DFT results

N₂H₄/Rh(211) (methylcyclopentadienyl precoverage 1.7 nm⁻²), 1.78 nm² cell; rev-vdW-DF2 (remark: the layer has a lower arrangement that the search missed); shortest bond from adsorbate N to surface Rh: 2.15 Å; longest N-H bond length within the adsorbate: 1.04 Å; N-N bond length within the adsorbate: 1.46 Å
interstitial carbon in an amorphous HfO₂ stack between TiN(001) electrodes, in the electrode's outer plane at interface 1, 8.6×10¹³ per cm²; DFT (r2SCAN) (remark: one site in one model; not checked against measurements); formation energy at the electrode's Fermi level (against graphite): 1.90 eV
tetragonal STO, Os on the Ti site (OsTi), net spin 3 μB at charge +1 and 2 μB at charge 0; HSE06 + one-dimensional multiphonon theory (remark: the carrier changes its orbital on the way; depends on the cell's size; may include a distortion of the host itself; from an extrapolated curve; such values missed their lab check badly, and real capture can be far faster); direct multiphonon capture cross-section at 300 K (electron capture at charge +1): 1.4e-14 cm²; direct multiphonon capture cross-section at 150 K (electron capture at charge +1): 2.4e-14 cm²; direct multiphonon capture cross-section at 450 K (electron capture at charge +1): 1e-14 cm²; direct multiphonon capture coefficient at 300 K (electron capture at charge +1): 1.7e-07 cm³/s; activation energy of the capture cross-section near 300 K (electron capture at charge +1): -0.02 eV
gas-phase formation of CuCl and TiCl₃I from CuI and TiCl₄ via ligand exchange; collision-limit rate theory on ωB97M-V//ωB97X-D3(BJ) (remark: not checked against measurements; no saddle was found, and the real rate may be far lower; one step's saddle wasn't found in DFT); log10 of an upper bound on the rate constant in cm³ molecule⁻¹ s⁻¹ (100 °C, high-pressure limit): -16.9; log10 of an upper bound on the rate constant in cm³ molecule⁻¹ s⁻¹ (200 °C, high-pressure limit): -15.2; log10 of an upper bound on the rate constant in cm³ molecule⁻¹ s⁻¹ (300 °C, high-pressure limit): -14.1; log10 of an upper bound on the rate constant in cm³ molecule⁻¹ s⁻¹ (400 °C, high-pressure limit): -13.4